Ge in Si(001) under −1.5% strain exposed to Cl at Δμ_Cl = −0.08 eV; VASP (PBE); surface energy σ 0.415 J/m²; clearing potential Δμ_clear -0.842 eV; mean value of the surface stress 0.162 N/m; distance in μ from phase coexistence 0.76 eV; seg. energy -0.0480 eV